First-principles data

ZrLu2O5 (space group P-1) (element: O) was studied in DFT-r2SCAN, where its surface oxygen vacancy formation energy equals 6.56 eV. Within DFT-r2SCAN, Ir6MgSi4 (space group P-6m2) is found to have a magnetic moment per atom of 0.00 μ_B/atom. Bi2GaIn (space group I-42d) was studied in DFT-r2SCAN, where its crystallographic density Dx equals 7.11 g/cm^3, its decomposition energy (negative if stable) equals 5 meV atom⁻¹ and its electronic DOS g(EF) equals 0.04 per eV per atom. Within DFT-r2SCAN, the (101) surface of CdZn2S3 (space group Cc) is found to have a surface energy σ of 0.51 J/m^2. Within DFT-r2SCAN, a MoV(130) slab (space group Cmmm) is found to have a surface energy σ of 3.24 J/m^2. a Ga2CuLiTe4(110) slab (space group I-4) was studied in r²SCAN+rVV10, where its surface energy σ equals 0.46 J/m^2. Within r²SCAN+U, phosphorus at an interstitial site in Fe6Ba2O11 (space group Pnnm) is found to have a relaxation volume Ω_rel of an interstitial phosphorus atom of 17.8 Å³ and a total magnetic moment of the cell with one extra P atom relative to the pristine cell of 3 μ_B. SnZn3Na2P4 (space group Cm) was studied in r²SCAN+rVV10, where its V/N equals 20.2 A^3/atom. Co2GaGe2 (space group P-3m1) was studied in DFT-r2SCAN, where its magnetic moment per atom equals 0.00 μ_B/atom. Within r²SCAN+rVV10, BaMgNi (space group P21/m) is found to have a modulus of rigidity (G) of 11 GPa and an elastic modulus of 26 GPa. Within DFT-r2SCAN, the (10-11) surface of Zn18NiW17N36 (space group P3m1) (no spin) (remark: may be polar) is found to have a surface energy σ of 2.05 J/m^2. Within r²SCAN+D4, Bi3AsTe6 (space group R3m) is found to have a surface tellurium vacancy formation energy of 0.68 eV. Within r²SCAN+U, Ca3NbV12O32 (space group C2/m) (remark: the magnetic order is undecided) is found to have a maximum magnetic moment on an individual atom of 1.42 μ_B, a saturation magnetization of 0.13 T, an unsigned degree of spin polarisation at EF of 100 % and an energy of the lowest non-ferromagnetic order relative to the ferromagnetic state of 0.0 meV per magnetic atom. TaLaN3 (space group P21/c) was studied in DFT-HSE06, where its computed smallest valence-to-conduction band separation at the same k-point equals 1.54 eV. Within r²SCAN+rVV10, InGe2Sb (space group I-42d) is found to have a magnetic moment per atom of 0.00 μ_B/atom. Within RPBE, InAlBi2 (space group I-42d) is found to have a nitrogen adsorption energy calculated with the RPBE functional of 0.83 eV.